DFT results

Crystal; System; Functional; Remark; Result
a-SiO2 (4.1 OH/nm²); "band of the Si-O stretch of O bonded to Hf and Si (mixed with the Si-O stretch of OH bonded to Si; motion of the slab's own bonds; the higher in wavenumber of 2 such; one mode per cell) at the reacting site after the step O-H* + O-Hf(C5H5)(NMe2)2* → (O)2Hf(C5H5)(NMe2)* + HNMe2 (earlier: HfCp(NMe2)3 binds at O-H and loses NMe2 as HNMe2), in-plane cell area of 1.5 nm²"; r2SCAN+rVV10; "not checked against measurements; one small patch, and a learned potential made the glass; the product may have lower forms"; infrared intensity per cell for polarization perpendicular to the surface 440 km/mol
HfO2(-111) (monoclinic, hydroxylated, terminal OH 2.3/nm², bridging OH 2.3/nm²); "band of the bend of OH bonded to two Hf (the lower in wavenumber of 2 such; 3 modes per cell) at the reacting site before the step O-H* + HfI4 → O-HfI3* + HI, in-plane cell area of 1.3 nm²"; r2SCAN+rVV10; not checked against measurements; infrared intensity per cell for polarization perpendicular to the surface 110 km/mol
Si(001)-(2×1):H surface (termination intact outside the sites involved); band of the antisymmetric deformation of GeH3 bonded to Ge (2 modes per cell) at the reacting site before the step GeH3* → GeH* + H2(g) (at the two atoms of one dimer (Ge-GeH3 and Ge-H)), in-plane cell area of 2.4 nm²; DFT (PBEsol); "not checked against measurements; rough, from few k-points"; IR intensity per cell summed over both in-plane directions 130 km/mol
hydroxyl-covered (0001) face of alpha-Al2O3 with 15.3 bridged OH groups/nm²; "band of the antisymmetric Mo-F stretch of F bonded to Mo (mixed with the bend of OH bonded to two Al; 2 modes per cell) at the reacting site before the step O-H* + O-MoF5* → (O)2MoF4* + HF (earlier: MoF6 binds at O-H and loses F as HF), in-plane cell area of 1.4 nm²"; DFT (PBEsol); "not checked against measurements; less sure, as it couples to atoms that were held"; infrared intensity per cell for polarization perpendicular to the surface 8.8 km/mol
AlN(10-10) surface with each top-layer Al capped by one NH2 and each top-layer N by one H; "band of the rock of CH2 bonded to C and N (mixed with the rock of CH3 bonded to C; rock of CH3 bonded to N; the higher in wavenumber of 2 such; one mode per cell) at the reacting site after the step N-H* + Hf(NEtMe)4 → N-Hf(NEtMe)3* + HNEtMe, in-plane cell area of 0.9 nm²"; rev-vdW-DF2; "not checked against measurements; the product may have lower forms"; infrared intensity per cell for polarization perpendicular to the surface 3.7 km/mol
bare β-Si3N4(0001); "band of the N-C stretch of CH3 bonded to N (mixed with the rock of CH3 bonded to C; the higher in wavenumber of 2 such; one mode per cell) at the reacting site after the step Hf(NEtMe)4 → Hf(NEtMe)3* + NEtMe*, 1.5 nm² cell"; DFT (PBEsol); "not checked against measurements; the product may have lower forms"; infrared intensity per cell for polarization perpendicular to the surface 15 km/mol
Ge(100)-(2×1) with coadsorbed OH and H (one pair per dimer, all OH along one edge of the dimer row); band of the O-H stretch of hydrogen-bonded OH bonded to Ge (one mode per cell) at the reacting site after the step O-H* + Hf(NEtMe)4 → O-Hf(NEtMe)3* + HNEtMe, in-plane cell area of 1.3 nm²; DFT (PBEsol); "not checked against measurements; the product may have lower forms"; infrared intensity per cell for polarization perpendicular to the surface 320 km/mol
bare Ru(0001); band of the antisymmetric N-H stretch of NH2 bonded to two Ru (one mode per cell) at the reacting site after the step NH3 → NH2* + H* (NH3 dissociates at a bond to H), 1.0 nm² cell; rev-vdW-DF2; "not checked against measurements; the product may have lower forms"; infrared intensity per cell for polarization perpendicular to the surface 0.2 km/mol